Computed values

Ag2 Cu1 Zn1 [Imm2] by r²SCAN → states at the Fermi level per eV per atom of its element (Cu 3d) 0.077, states at the Fermi level per eV per atom of its element (Ag 4d) 0.039, states at the Fermi level per eV per atom of its element (Zn 3d) 0.005
Ga1 Nb2 Rh9 [P4/mmm] by r²SCAN → volume 14 Å³ per atom
In1 Si2 Sr2 [P4/mbm] by r²SCAN → mean Bader charge (Sr) 1.31 e, mean Bader charge (In) -0.38 e, mean Bader charge (Si) -1.12 e
B2 Ni3 Sc1 [Imma] by r²SCAN → interband ε2 (3 eV) 12, interband ε2 (5 eV) 8.6
Ba2 O5 Se1 [I4mm] by r²SCAN → energy above hull 28 meV/atom, cohesive energy 4.67 eV/atom, density 5.25 g/cm³
Fe1 Ga2 Ti8 [Immm] by r²SCAN → states at the Fermi level per eV per atom of its element (Ti 3d) 0.71, states at the Fermi level per eV per atom of its element (Fe 3d) 0.31, states at the Fermi level per eV per atom of its element (Ga 4s) 0.008, states at the Fermi level per eV per atom of its element (Ga 4p) 0.13
PuBr2F [P63/mmc] by HSE06 → calculated band gap 3.2 eV
B2 Co2 Nd1 [I4/mmm] by r²SCAN → permittivity at 633 nm (ε1) 2.3, permittivity at 633 nm (ε2) 18
C5 F1 Ti6 [C2/m] by r²SCAN → states at the Fermi level 0.32 per eV per atom
Au1 Pd5 Sr8 [I-4] by r²SCAN → calculated band gap with spin-orbit coupling 0.00 eV
Sr8Rh5 [Pm-3m] by r²SCAN → formation energy -0.1 eV per atom
Al4 La3 Sn2 [C2/m] by r²SCAN → wavelength (dip in reflectance) 490 nm, reflectance (dip in reflectance) 45 %
Pd12GaBi3 [P4/mmm] by r²SCAN (remark: metallic, and in good metals electrons carry most of the heat) → bulk over shear modulus 3.72, longitudinal sound speed 4.03 km/s, transverse sound speed 1.79 km/s, mean sound speed 2.02 km/s, Debye temperature 236 K, minimum lattice thermal conductivity 0.65 W/(m K)
Br6 Cl2 Mn1 Sn3 [C2/m] by r²SCAN+U+rVV10 → quadrupole coupling size (Cl) 16.3 MHz, highest NQR line (Cl) 9.13 MHz
C1 Mg1 Sc3 [P6_3/mmc] by r²SCAN → mean Bader basin volume (Sc) 16.0 Å³, mean Bader basin volume (Mg) 37.5 Å³, mean Bader basin volume (C) 18.5 Å³
YIrF6 [R-3] by r²SCAN → mean Bader charge (Y) 2.43 e, mean Bader charge (Ir) 1.80 e, mean Bader charge (F) -0.70 e